InGaZnO4 in the amorphous phase, O atom (neighbours Zn at 1.88 Å (which has 3 O), Zn at 1.98 Å (4 O), Zn at 2.05 Å (4 O), Zn at 2.12 Å (4 O); 2.34 Å from the defect) at an O vacancy (charge +2; the missing O was bonded to 2 In and 2 Zn; nearest metals Zn at 2.2 Å, In at 2.3 Å, In at 2.4 Å, Zn at 2.5 Å and Zn at 3.4 Å), convolved with a 1 eV broadening function, energies calibrated on the observed peak of ZnO
functional: r2SCAN with a full core hole
remark: not checked against measurements; a learned potential made the glass
O K-edge XAS peak cross-section (1st of 3 peaks): 1.17 Mb
maximum cross-section σ_max of O K-edge absorption peak 2 of 3: 0.77 Mb
photoabsorption cross-section σ at the 3rd of 3 O K-edge peaks: 0.49 Mb